| Crystal | Symmetry | System | Theory | Remark | Result |
|---|---|---|---|---|---|
| reaction Ir(CH2CHCHCH2)(Cp)* → Ir(cyclo[CCHCHCHCH])(CH2CHCHCH2)* + H* on Ir(211) precovered with 7.7 NH per nm² | - | periodic surface cell of 1.82 square nanometres | r2SCAN+rVV10//rev-vdW-DF2 | the same calculation in rev-vdW-DF2 missed its lab check on clean surfaces' barriers | activation barrier from the adsorbed reactant 1.18 eV; energy of the transition state less that on the clean surface, both relative to the gas 3.52 eV |
| post-reaction complex for the gas-phase ligand metathesis AlH(CH3)2 + TiCl4 → AlH(CH3)Cl + Ti(CH3)Cl3 | - | S = 0 | PBE0-D3(BJ)//ωB97X-D3(BJ) | not checked against measurements | enthalpy at 298 K relative to the separated reactants -88.2 kJ/mol |
| the aqueous cleavage of the Si-N bond of Si(NH2)3-NH2 (a cluster model of silicon nitride) by H3PO4 | - | no further explicit waters, etchant at 1 mol/L, associative path | LC-ωPBE-D3(BJ)/SMD//B3LYP-D4 | this method missed its lab check; ωB97M-V's Si-N barriers are far below those from measured etch rates | Gibbs energy barrier at 25 °C (largest rise from the reactants or any minimum reached first) 40.2 kJ/mol; log10 of the Eyring rate per bond in s⁻¹ (25 °C, 1 mol/L of etchant) 5.7 |
| MgAl2O4 spinel | Fd-3m | W at the Mg position | r2SCAN with HSE06 band edges | spin-orbit coupling matters here, and is left out; less sure for a partly filled d or f shell; a charge may not be stable; the host's gap may be too narrow | transition level above valence band (0/-1) 6.46 eV; transition level below conduction band (0/-1) 0.72 eV; transition level above valence band (-1/-2) 6.55 eV; transition level below conduction band (-1/-2) 0.64 eV |
| plasma-free ALD of Rh metal on Rh(211) with the Rh(I) precursor CpRh(CO)2 and O2 | - | doses: 10 Pa for 2 s then 100 Pa for 10 s, with 5 s purges | a mean-field microkinetic model on optB88-vdW//rev-vdW-DF2 (worse than guessing on published processes) | this model missed its lab check; every site acts as a step edge in the model; the precursor already loosens a ligand as it lands; the model has no sink for the precursor's carbon, so any that stays limits growth; crowding rests on a rough rule; saturation is unsure, as dense layers rebuild the surface; no growth of Rh, with solid RhO2 favoured; that may be false, as this functional puts deposition too far uphill | net Rh growth per cycle (100 °C) 0.00 atoms/nm² |
| interstitial O near SiO2 on the (0001) and (000-1) faces of 4H-SiC | - | interface 1, SiO2 against the Si face ((0001)) of 4H-SiC, 7.2 Å into the 4H-SiC, bonded to 1 C and 2 Si when charged +2, to 4 Si when charged -2 | HISS | one site in one model; the same calculation in HSE06 missed its lab check | effective correlation energy U (charge -1) -3.52 eV |
| Si | Fd-3m | Fe_i at the core of the vacancy-type Frank partial dislocation, Burgers vector 1/3⟨111⟩, line along ⟨110⟩, fault plane (111), core structure: 5/7 ring, with every atom fourfold, one defect per 15.4 Å of line | HSE06 on r2SCAN geometries | the same calculation in r2SCAN missed its lab check | binding energy to the dislocation (positive if they attract, charge +1) 0.43 eV; binding energy to the dislocation (positive if they attract, charge 0) 0.60 eV |
| PtAl | P2_13 | free-standing (110) nanofilm (thickness 3.1 nm), 54 atomic planes thick, aluminum outermost on each side, initially 0.65 Å from the aluminum–platinum plane beneath | RPBE on rescaled r2SCAN geometries | not checked against measurements | excess energy over the bulk crystal (0 K) 0.095 eV/atom; excess energy per nominal surface area (0 K) 1.58 J/m² |
| elementary step AlHF* + * → AlH* + F* on Ni2Al3(10-11) with Al termination | - | - | rev-vdW-DF2 | - | Al-F distance in the transition state (breaking bond) 2.65 Å; magnitude of the transition state's imaginary frequency (rigid slab) 68 cm-1; net Bader charge on the adsorbate in the transition state -0.55 e; zero-point correction to the forward barrier -0.03 eV |
| HfZrO4 | Pc | C on O's site next to Y on Hf's site, an ordered alloy, in its lowest form at each charge | hybrid DFT (HSE06) | its two charges lie on unlike sites or axes; not checked against measurements | transition level above valence band (+1/-1) 3.29 eV; pressure coefficient of the transition level's height above the valence band (+1/-1) -2 meV/GPa; pressure coefficient of the transition level's depth below the conduction band (+1/-1) 13 meV/GPa |
| HI* → H* + I*, NiSi(111), Ni/Si-terminated, 6.0 I·nm⁻² pre-adsorbed | - | periodic surface cell of 1.16 square nanometres | harmonic transition-state theory on optB88-vdW//rev-vdW-DF2 | the same calculation in rev-vdW-DF2 missed its lab check on clean surfaces' barriers; the surface itself rearranges; the layer rearranges into a higher form than its reference, and a lower one may exist | log10 of the backward rate constant in s⁻¹ (300 °C, per site at unit coverages) 4.3 |
| crystalline GaP (F-43m) containing 6.25 Te_P impurities per hundred P sites (1.5×10²¹ cm⁻³) | - | periodic dopants in the neutral charge state, lattice vectors of the r2SCAN-relaxed undoped host, spin-orbit effects omitted | DFT (r2SCAN) | not checked against measurements | number of free electrons per dopant 1 |